{"formula": "Pt4Ni3PdSi4", "sg": "No. 121", "xc": "mBEEF", "remark": "doubtful: it includes the strain energy of another functional's geometry", "E_mix (ref. PtNiSi and PtPdSi, both P4/nmm) [meV atom⁻¹]": 12.23}